DFT results

K2I3Br (C2/m, monoclinic) / GGA-PBEsol (remark: doubtful) / hole mass (harmonic mean over directions) 1.642 m_e
BaSr3SbBr5 (Imm2, orthorhombic) / DFT-LDA / computed band gap 1.2 eV
LaSrMg4 (F-43m, cubic) / MACE-MPA-0 (machine-learned potential) / lowest optical phonon at the zone centre (negative if imaginary) 77.58 cm⁻¹
TaMo3 (P4/nmm) / r²SCAN / density of states within about 0.2 eV of the Fermi level 0.394 states/eV per atom
gallium monophosphide (GaP) (I4mm, tetragonal) / r²SCAN / density 4.652 g/cm³ / mean distance to the nearest neighbour 2.376 Å / lattice constant a 3.432 Å / lattice constant c 6.105 Å / mean distance from the Ga site to its 5 nearest neighbours 2.490 Å [experiment: GaP (F-43m): density = 4.13 g/cm³ (theoretical density)]
Ir2NiGa (P4/mmm) / GGA-PBEsol (remark: without LO-TO splitting) / highest zone-center phonon frequency 254 cm⁻¹
Ti6MoSn (Pm-3, cubic) / PET-MAD-S 1.6 (machine-learned potential) / formation energy -0.1 eV per atom
LiFeZr2O6 (R3, rhombohedral) / r²SCAN / volume 12 Å³ per atom
Sc3In2GaN6 (P3m1, trigonal) / GGA-PBEsol (remark: doubtful) / static dielectric constant 13
HfSeTe (P3m1, trigonal), under biaxial strain of +3% in the (0001) plane / SCAN+rVV10 / energy relative to the unstrained cell 14.74 meV/atom / mean in-plane stress, positive in tension 2.992 GPa
ThCr2Si2-type BaRh2As2 / optB86b-vdW / density of states within about 0.2 eV of the Fermi level 0.665 states/eV per atom
TaPdGe (P63mc, hexagonal) / PET-MAD-S 1.6 (machine-learned potential) / bulk modulus 165 GPa
TiNi2Si2 (I4/mmm) / r²SCAN / formation energy -0.6 eV per atom
TiMnGa (I4mm), on the lattice of VMnGa / GGA-PBEsol / mean distance to the nearest neighbour 2.453 Å / mean distance from the Ti site to its 14 nearest neighbours 2.693 Å
In4N2PAs (I-4, tetragonal) / r²SCAN / volume 21 Å³ per atom
RhNi2AgAl4 (P4/mmm, tetragonal) / GGA-PBEsol / density of states within about 0.2 eV of the Fermi level 0.443 states/eV per atom / shear modulus (Hill average) 48.09 GPa / Young's modulus (Hill average) 131.2 GPa / elastic constant C11 260.3 GPa / elastic constant C12 79.59 GPa / elastic constant C13 150.8 GPa
ScPd2Mg2 (P-3m1, trigonal) / DFT-LDA / volume 18 Å³ per atom
Y2Sc2Si2N (I4/mmm, tetragonal) / r²SCAN / resistivity from phonons at 300 K (in the basal plane) 94.61 μΩ cm / resistivity from phonons at 300 K (along c) 148.7 μΩ cm / electron-phonon coupling constant λ 0.577 / electrons' mean free path at 300 K 2.125 nm
Zr2Hf2CoIrSi4 (C222, orthorhombic) / MACE-MPA-0 (machine-learned potential) / bulk modulus 165 GPa
cubic perovskite CsYbCl3 (Pm-3m), +2.4% uniaxial strain along [110] / r²SCAN / computed smallest direct gap 0.988 eV
MgCd2Zn4O7 (Cm, monoclinic), under biaxial strain of -0.5% in the (001) plane / GGA-PBEsol / volume 11 Å³ per atom
In2GaAlP4 (Pm, monoclinic), -3% strain applied along the [010] axis / DFT-LDA / volume 22 Å³ per atom
LiMg2NS (P4/mmm, tetragonal) / DFT-LDA / lowest optical phonon at the zone centre (negative if imaginary) 88.45 cm⁻¹
Sc2Se2Te (Immm, orthorhombic), pressurized to 2 GPa / GGA-PBEsol / volume 25 Å³ per atom